Calculated properties

Ti5Mg2 (C2/m), +2.25% [010] uniaxial strain
functional: WC
density of states within about 0.2 eV of the Fermi level: 1.355 states/eV per atom

Ba2IrN6 (Fm-3m)
functional: MS-PBEl
density of states within about 0.2 eV of the Fermi level: 1.242 states/eV per atom